Calculated properties

Compound, System, Functional, Remark, Result
gaseous Zn(tBu)2, name: bis(tert-butyl)zinc, ωB97M-V//ωB97X-D3(BJ), the ion is at best metastable, Zn 4s AO contribution to the excess-electron MO (optimized anion) 32 %; C 2p AO contribution to the excess-electron MO (optimized anion) 15 %; C 2s AO contribution to the excess-electron MO (optimized anion) 6 %; proportion of the added electron's orbital lying outside the occupied shells of the free atoms at the optimized anion geometry 42 %; r_rms of the extra electron's orbital in the relaxed anion 2.6 Å
gaseous ZnEt(OMe), name: ethyl(methoxo)zinc, ωB97M-V//ωB97X-D3(BJ), the ion is at best metastable, Zn 4s AO contribution to the excess-electron MO (optimized anion) 40 %; C 2p AO contribution to the excess-electron MO (optimized anion) 11 %; C 2s AO contribution to the excess-electron MO (optimized anion) 5 %; O 2p AO contribution to the excess-electron MO (optimized anion) 5 %; proportion of the added electron's orbital lying outside the occupied shells of the free atoms at the optimized anion geometry 34 %; r_rms of the extra electron's orbital in the relaxed anion 2.5 Å
gaseous Zn(OiPr)2, name: diisopropoxozinc, ωB97M-V//ωB97X-D3(BJ), -, Zn 4s AO contribution to the excess-electron MO (optimized anion) 54 %; O 2p AO contribution to the excess-electron MO (optimized anion) 14 %; proportion of the added electron's orbital lying outside the occupied shells of the free atoms at the optimized anion geometry 24 %; r_rms of the extra electron's orbital in the relaxed anion 2.0 Å
gaseous ZnH(OtBu), name: (tert-butoxo)hydridozinc, ωB97M-V//ωB97X-D3(BJ), the ion is at best metastable, Zn 4s AO contribution to the excess-electron MO (optimized anion) 41 %; H 1s AO contribution to the excess-electron MO (optimized anion) 20 %; proportion of the added electron's orbital lying outside the occupied shells of the free atoms at the optimized anion geometry 33 %; r_rms of the extra electron's orbital in the relaxed anion 2.2 Å
gaseous ZnCl(NiPr2), name: chloro(diisopropylamido)zinc, ωB97M-V//ωB97X-D3(BJ), -, Zn 4s AO contribution to the excess-electron MO (optimized anion) 51 %; Cl 3p AO contribution to the excess-electron MO (optimized anion) 9 %; N 2p AO contribution to the excess-electron MO (optimized anion) 9 %; proportion of the added electron's orbital lying outside the occupied shells of the free atoms at the optimized anion geometry 22 %; r_rms of the extra electron's orbital in the relaxed anion 2.1 Å
gaseous ZnH(NHtBu), name: (tert-butylamido)hydridozinc, ωB97M-V//ωB97X-D3(BJ), the ion is at best metastable, Zn 4s AO contribution to the excess-electron MO (optimized anion) 33 %; H 1s AO contribution to the excess-electron MO (optimized anion) 15 %; proportion of the added electron's orbital lying outside the occupied shells of the free atoms at the optimized anion geometry 44 %; r_rms of the extra electron's orbital in the relaxed anion 2.5 Å
gaseous ZnEt(OiPr), name: ethyl(isopropoxo)zinc, ωB97M-V//ωB97X-D3(BJ), the ion is at best metastable, Zn 4s AO contribution to the excess-electron MO (optimized anion) 41 %; C 2p AO contribution to the excess-electron MO (optimized anion) 12 %; C 2s AO contribution to the excess-electron MO (optimized anion) 5 %; O 2p AO contribution to the excess-electron MO (optimized anion) 5 %; proportion of the added electron's orbital lying outside the occupied shells of the free atoms at the optimized anion geometry 34 %; r_rms of the extra electron's orbital in the relaxed anion 2.4 Å